Simulation summary

compound & case & functional & remark & bond distance R(Zr–N) [Å] & smallest r(Zr–O) to a substrate atom [Å] & longest Zr–O(surf) bond length [Å] & height above the topmost non-hydrogen atom of the adsorbate-free surface [Å] \\
\hline
amorphous SiO2 bearing 4.1 OH groups per square nanometer & Zr atom (in C2H6NZr; bonded to N, and to 4 O of the surface) of the adsorbed product of the step O-H* + (O)2Zr(NMe2)2* → (O)3Zr(NMe2)* + HNMe2 (earlier: Zr(NMe2)4 binds at O-H and loses NMe2 as HNMe2, then the grafted group loses NMe2 as HNMe2 to another O-H), adsorption density 0.69 nm⁻² & r2SCAN+rVV10 & one small patch, and a learned potential made the glass; the surface is metastable, as it has a lower form; the product may have lower forms & 1.99 & 2.03 & 2.36 & 0.1 \\